Computed values

m-zirconium dioxide, Sc-N pair (ScZr–NO), defect charge +1, S = 1/2, O position (3 × Zr, d_avg = 2.09 Å), ~C1 point symmetry
functional: DD-PBE0 on HSE06 geometries
net spin on all the N atoms: 0.78 electrons
net spin on all the O atoms: 0.21 electrons
net spin on all the Sc atoms: 0.00 electrons
net spin on all the Zr atoms: 0.02 electrons